Calculated properties

Within DFT-PBEsol, a (0001) slab of lonsdaleite-type Sn (15.1 Å film, hydrogen-capped) is found to have an ionization potential of 4.43 eV.
An ultrathin sheet of MoSeTe (P6_3mc, No. 186) (3 layers) was studied in hybrid DFT (HSE06) (remark: doubtful: the run may have ended in a false, metastable or unconverged electronic or spin state), where its ionization potential equals 3.68 eV.
The (11-20) surface of ZnSiN2 (R3m) (6.1 Å film) was studied in DFT (LDA), where its ionization potential equals 5.85 eV.
Within rVV10, an ultrathin sheet of Ag4BrClI2 (I4mm, No. 107) (2 layers) (remark: doubtful) is found to have an ionization potential of 6.39 eV.
Within DFT (LDA), a (11-20) slab of ScTlS2 (P6_3/mmc, No. 194) (5.6 Å film) is found to have an ionization potential of 4.70 eV.
Within DFT-PBE, a (110) slab of YScN2 (P4/mmm, No. 123) (11.8 Å film) is found to have an ionization potential of 3.21 eV.
The (11-20) surface of Hg2SeTe (P3m1) (9.1 Å film) was studied in DFT (r2SCAN), where its ionization potential equals 5.53 eV.
Within DFT-PBE, a (11-20) slab of Ga3PAsSb (P3m1, No. 156) (6.1 Å film) is found to have an ionization potential of 4.89 eV.
Within DFT (LDA), an ultrathin sheet of B3P2N (Cmcm, No. 63) (1 layer) is found to have an ionization potential of 4.54 eV.
A (100) slab of Ga2S3 (Imm2, No. 44) (7.3 Å film) was studied in hybrid DFT (HSE06), where its ionization potential equals 7.09 eV.
A (110) slab of zinc blende CdS (F-43m, No. 216) (8.4 Å film) was studied in HSE06@PBE, where its ionization potential equals 6.67 eV. Measurements on CdS (phase not stated) find an ionisation energy of 6.7 eV (single crystal, (110) face, 1x1 surface).
Within DFT-PBE, the (10-10) surface of wurtzite InN (P63mc) (12.4 Å film) is found to have an ionization potential of 5.14 eV.